{"formula": "Sc8AsTe4Se3", "sg": "R-3m", "xc": "r²SCAN", "ħω_p [eV]": 2.84, "root mean square (RMS) electron velocity on the Fermi surface [×10⁵ m/s]": 3.90, "figure of merit ρ_0λ [×10⁻¹⁶ Ω m²]": 25.9, "minimum plasma frequency [eV]": 1.99, "largest principal plasma frequency [eV]": 3.19, "best-axis ρλ [×10⁻¹⁶ Ω m²]": 21.0}
{"formula": "orthorhombic intermetallic BaAlSn3", "sg": "Cmcm", "xc": "r²SCAN", "ħω_p [eV]": 4.95, "root mean square (RMS) electron velocity on the Fermi surface [×10⁵ m/s]": 9.01, "figure of merit ρ_0λ [×10⁻¹⁶ Ω m²]": 19.7, "minimum plasma frequency [eV]": 1.57, "largest principal plasma frequency [eV]": 5.97, "best-axis ρλ [×10⁻¹⁶ Ω m²]": 13.7}
{"formula": "tetragonal intermetallic CrFe2Ni", "sg": "I-4m2", "xc": "r²SCAN", "ħω_p [eV]": 4.13, "root mean square (RMS) electron velocity on the Fermi surface [×10⁵ m/s]": 3.48, "figure of merit ρ_0λ [×10⁻¹⁶ Ω m²]": 12.0, "minimum plasma frequency [eV]": 4.05, "largest principal plasma frequency [eV]": 4.16, "best-axis ρλ [×10⁻¹⁶ Ω m²]": 11.9}
{"formula": "rock-salt PaP", "xc": "r²SCAN", "ħω_p [eV]": 2.95, "root mean square (RMS) electron velocity on the Fermi surface [×10⁵ m/s]": 2.96, "figure of merit ρ_0λ [×10⁻¹⁶ Ω m²]": 19.3}
{"formula": "tetragonal intermetallic HfZrPd", "sg": "P4/mmm", "xc": "r²SCAN", "ħω_p [eV]": 4.39, "root mean square (RMS) electron velocity on the Fermi surface [×10⁵ m/s]": 5.03, "figure of merit ρ_0λ [×10⁻¹⁶ Ω m²]": 13.4, "minimum plasma frequency [eV]": 3.81, "largest principal plasma frequency [eV]": 4.66, "best-axis ρλ [×10⁻¹⁶ Ω m²]": 12.1}
{"formula": "CuMnSn2Se5", "sg": "Cmc21", "xc": "r²SCAN", "ħω_p [eV]": 2.05, "root mean square (RMS) electron velocity on the Fermi surface [×10⁵ m/s]": 2.93, "figure of merit ρ_0λ [×10⁻¹⁶ Ω m²]": 36.5, "minimum plasma frequency [eV]": 1.40, "largest principal plasma frequency [eV]": 2.51, "best-axis ρλ [×10⁻¹⁶ Ω m²]": 23.9}
{"formula": "orthorhombic intermetallic Ba6Au2Zn", "sg": "Fmmm", "xc": "r²SCAN+rVV10", "ħω_p [eV]": 3.18, "root mean square (RMS) electron velocity on the Fermi surface [×10⁵ m/s]": 4.22, "figure of merit ρ_0λ [×10⁻¹⁶ Ω m²]": 21.7, "minimum plasma frequency [eV]": 3.00, "largest principal plasma frequency [eV]": 3.49, "best-axis ρλ [×10⁻¹⁶ Ω m²]": 17.4}
{"formula": "Fe8As", "sg": "I4/mmm", "xc": "r²SCAN", "ħω_p [eV]": 3.93, "root mean square (RMS) electron velocity on the Fermi surface [×10⁵ m/s]": 3.44, "figure of merit ρ_0λ [×10⁻¹⁶ Ω m²]": 12.8, "minimum plasma frequency [eV]": 3.48, "largest principal plasma frequency [eV]": 4.70, "best-axis ρλ [×10⁻¹⁶ Ω m²]": 9.78}
{"formula": "orthorhombic intermetallic CuAg14In", "sg": "Amm2", "xc": "r²SCAN", "ħω_p [eV]": 7.27, "root mean square (RMS) electron velocity on the Fermi surface [×10⁵ m/s]": 11.6, "figure of merit ρ_0λ [×10⁻¹⁶ Ω m²]": 11.4, "minimum plasma frequency [eV]": 7.10, "largest principal plasma frequency [eV]": 7.44, "best-axis ρλ [×10⁻¹⁶ Ω m²]": 11.0}
{"formula": "Pd5Ge3", "sg": "C2/c", "xc": "r²SCAN", "ħω_p [eV]": 3.68, "root mean square (RMS) electron velocity on the Fermi surface [×10⁵ m/s]": 5.01, "figure of merit ρ_0λ [×10⁻¹⁶ Ω m²]": 19.9, "minimum plasma frequency [eV]": 3.10, "largest principal plasma frequency [eV]": 4.28, "best-axis ρλ [×10⁻¹⁶ Ω m²]": 15.8}
{"formula": "hexagonal Mn3Fe2Ge3 (manganese iron germanide)", "sg": "P6_3/mcm", "xc": "r²SCAN", "ħω_p [eV]": 3.12, "root mean square (RMS) electron velocity on the Fermi surface [×10⁵ m/s]": 3.39, "figure of merit ρ_0λ [×10⁻¹⁶ Ω m²]": 20.3, "minimum plasma frequency [eV]": 2.83, "largest principal plasma frequency [eV]": 3.63, "best-axis ρλ [×10⁻¹⁶ Ω m²]": 14.4}
{"formula": "hexagonal intermetallic Nb2AuGa3", "sg": "P6_3/mmc", "xc": "r²SCAN", "ħω_p [eV]": 2.68, "root mean square (RMS) electron velocity on the Fermi surface [×10⁵ m/s]": 4.30, "figure of merit ρ_0λ [×10⁻¹⁶ Ω m²]": 30.5, "minimum plasma frequency [eV]": 2.09, "largest principal plasma frequency [eV]": 3.57, "best-axis ρλ [×10⁻¹⁶ Ω m²]": 17.6}
{"formula": "Sc2Mn3Fe", "sg": "Cmcm", "xc": "r²SCAN", "ħω_p [eV]": 2.13, "root mean square (RMS) electron velocity on the Fermi surface [×10⁵ m/s]": 2.36, "figure of merit ρ_0λ [×10⁻¹⁶ Ω m²]": 28.3, "minimum plasma frequency [eV]": 1.71, "largest principal plasma frequency [eV]": 2.33, "best-axis ρλ [×10⁻¹⁶ Ω m²]": 24.0}
{"formula": "rhombohedral intermetallic PdPtBi6", "sg": "R-3", "xc": "r²SCAN+rVV10", "ħω_p [eV]": 4.92, "root mean square (RMS) electron velocity on the Fermi surface [×10⁵ m/s]": 7.00, "figure of merit ρ_0λ [×10⁻¹⁶ Ω m²]": 15.4, "minimum plasma frequency [eV]": 4.61, "largest principal plasma frequency [eV]": 5.07, "best-axis ρλ [×10⁻¹⁶ Ω m²]": 14.6}
{"formula": "orthorhombic Ba3Ta2S7 (barium tantalum sulfide)", "sg": "Cmmm", "xc": "r²SCAN+rVV10", "ħω_p [eV]": 3.17, "root mean square (RMS) electron velocity on the Fermi surface [×10⁵ m/s]": 5.91, "figure of merit ρ_0λ [×10⁻¹⁶ Ω m²]": 30.7, "minimum plasma frequency [eV]": 1.34, "largest principal plasma frequency [eV]": 3.95, "best-axis ρλ [×10⁻¹⁶ Ω m²]": 21.2}
{"formula": "orthorhombic Hf3AlN (hafnium aluminum nitride)", "sg": "Cmcm", "xc": "r²SCAN", "ħω_p [eV]": 3.94, "root mean square (RMS) electron velocity on the Fermi surface [×10⁵ m/s]": 4.63, "figure of merit ρ_0λ [×10⁻¹⁶ Ω m²]": 15.5, "minimum plasma frequency [eV]": 1.89, "largest principal plasma frequency [eV]": 5.64, "best-axis ρλ [×10⁻¹⁶ Ω m²]": 8.19}